Simulation summary

r²SCAN+rVV10 gives the reaction C10H23OSi* + H2 → C10H24OSi + H* at a full inhibitor layer of (dimethylamino)dimethyl(octyl)silane (bound by SiMe2(nOct)(NMe2) + H* → SiC10H23* + C2H7N; 2.7 per nm²) on amorphous Al₂O₃ with 7.2 OH/nm² (A = 1.11 nm² per cell) (remark: crowded by its periodic images; one patch of a glass that a learned potential made; the slab has a lower form) a dTS(H–O) of the bond formed in the reaction of 1.10 Å, a dTS(H–Al) of the bond formed in the reaction of 1.85 Å, a transition-state distance of the cleaved H-H bond of 1.20 Å, a dTS(O–Al) of the bond cleaved in the reaction of 2.02 Å, a lower limit of the transition-state imaginary frequency of 628 1/cm and a zero-point energy of the transition state less that of the separated reactants of 0.12 eV.

r²SCAN+rVV10 gives the reaction Ru(acac)2(CO)* + H2 → RuH(acac)(CO)* + Hacac on amorphous TiO2 with 4.1 OH per nm², carrying the product of Ru(acac)2(CO)2 → Ru(acac)2(CO)* + CO (1.46 nm² cell) (remark: one patch of a glass that a learned potential made) a dTS(H–O) of the bond formed in the reaction of 1.17 Å, a dTS(Ru–H) of the bond formed in the reaction of 1.64 Å, a transition-state distance of the cleaved H-H bond of 1.12 Å, a Ti-O interatomic distance at the TS geometry (shorter of two bonds broken in the reaction) of 2.22 Å, a titanium–oxygen distance in the transition state for the longer of the two such bonds broken in the reaction of 2.23 Å and a Ru-O interatomic distance at the TS geometry (shorter of two bonds broken in the reaction) of 2.16 Å.